Computed values

At the BEEF-vdW on rev-vdW-DF2 geometries level, an ordered monolayer of the amine C12H27N (R-NH2 → RNH2*, R = dodecyl) on pristine AlN(10-10) (remark: this kind of calculation missed its lab check; at one density or more, protons moved, so the layer isn't quite the equation's product) shows a grafting density giving the lowest per-molecule energy (of 2.59, 3.24 and 4.32) of 2.59 molecules/nm².
According to rev-vdW-DF2, an ordered monolayer of the carboxylic acid C3H6O2 (R-COOH → RCOO* + ½ H2, R = ethyl) on bare Ag(111) (remark: this kind of calculation missed its lab check) has a grafting density giving the lowest per-molecule energy (of 3.97, 4.63 and 5.56) of 5.56 molecules/nm².
According to rev-vdW-DF2, an ordered monolayer of the alcohol C10H5F17O (R-OH → RO* + ½ H2, R = 1H,1H,2H,2H-perfluorodecyl) on clean Rh(111) single-crystal surface (remark: this kind of calculation missed its lab check) has a grafting density giving the lowest per-molecule energy (of 2.3, 2.68 and 3.22) of 2.68 molecules/nm².
At the rev-vdW-DF2 level, an ordered monolayer of the phosphonic acid C6H2F5O3P (R-PO(OH)2 → RPO3H* + ½ H2, R = pentafluorophenyl) on bare Ir(111) (remark: this kind of calculation missed its lab check) shows a grafting density giving the lowest per-molecule energy (of 2.62, 3.14 and 3.93) of 3.93 molecules/nm².